Task: estimate the r2SCAN on HSE06 geometries result for nitrogen at the oxygen position next to nitrogen at the oxygen position in cassiterite (SnO₂) (charge +2, spin 1, about C1 symmetry, nucleus: Sn with 6 O at 2.04 to 2.07 Å, 4.58 Å from the atom with the most spin) (remark: the isotropic part lacks core polarization).
Answer: isotropic component of the tin-119 hyperfine tensor 15.7 MHz and A_dip(¹¹⁹Sn) (A∥ = A_iso + 2A_dip) 0.48 MHz